Computed values

TiSnAs2Te2 (Imm2), (100) surface, 5.5 Å film | DFT (PBE) | surface energy: 0.3 J m⁻²
AlIn2Sb3(11-20) surface (No. 156), 9.0 Å film | DFT (PBE) (remark: doubtful: it includes the strain energy of another functional's geometry) | surface energy: 0.3 J m⁻²